Simulation summary

| crystal | system | functional | remark | result |
|---|---|---|---|---|
| a-InGaZnO₄ (low density, 5.53 g/cc) | O atom (bonded to 1 In and 3 Zn; 3.86 Å from the defect) at an O vacancy holding one H (charge +1; as H on metal; the missing O was bonded to 1 Ga and 3 Zn; nearest metals Ga at 1.9 Å, Zn at 2.1 Å, Zn at 2.7 Å, Zn at 3.3 Å and Zn at 3.4 Å) | LAK on r²SCAN geometries | such values missed their lab check; a learned potential made the glass; the sign means little, as η is near 1 | quadrupole coupling C_Q of ¹⁷O -2.96 MHz |
| trimethyl(pyrrolidino)silane adsorbed on amorphous SiO2 with 4.1 F per nm² | intact molecule, surface coverage 0.69 nm^-2 | rev-vdW-DF2//r²SCAN+rVV10 | not checked against measurements; one small patch, and a learned potential made the glass; the surface is metastable, as it has a lower form | adsorption energy (negative if bound) -0.59 eV |